| Crystal | Symmetry | Case | Theory | Strain energy E_s [meV atom⁻¹] | Stress along the uniaxial loading direction (positive for tension) [GPa] |
|---|---|---|---|---|---|
| CoPtPdNi5 | P4/mmm, #123 | -0.5% strain applied along the [110] axis | EAM (force field) | 0.141 | -0.742 |